crystal & symmetry & method & remark & result & lab value \\
\hline
AgBiSnSe3 & P3m1 & HSEsol & - & V/N 24.8 Å³ per atom & - \\
Bi2FeAlO6 & Pc & r²SCAN+U & - & formation energy -1.93 eV atom⁻¹ & - \\
Ag2AuSbS3 & Cc & r²SCAN+rVV10 & - & D_calc 6.70 g cm⁻³; ΔE vs. competing phases 7 meV/atom; cohesion energy 3.35 eV atom⁻¹ & - \\
Cr2TiO5 & Cc & r²SCAN+U & - & calculated minimum direct energy gap 2.44 eV & - \\
LaNiAsN & P4/nmm & DFT (r2SCAN) & the magnetic order is undecided & magnetization M 0.12 Bohr magnetons per atom & - \\
CsBiO2 & C2/c & hybrid DFT (HSE06) & - & V/N 25.3 Å³ per atom & - \\
Na3As & P63/mmc & r²SCAN+rVV10 & - & D_calc 2.45 g cm⁻³; ΔE vs. competing phases -240 meV/atom; cohesion energy 2.16 eV atom⁻¹ & density 2.328 g/cm³ (hexagonal) \\
WB2PS3 & P-3m1 & r²SCAN+rVV10 & - & formation energy -0.63 eV atom⁻¹ & - \\